one-shot HSE06 on r2SCAN+rVV10 orbitals and geometries predicts that a freestanding (001)-oriented rutile TiO₂ (P42/mnm) film 10 cation layers thick (2×2 surface unit cell, area 84 Å², H₂O adsorbed on both sides, 4 on each) (remark: not checked against measurements; these methods wrongly put other TiO2 phases below rutile) has a relative energy (bulk P42/mnm rutile plus free H₂O at 0 K taken as zero) of 85.6 meV per cation.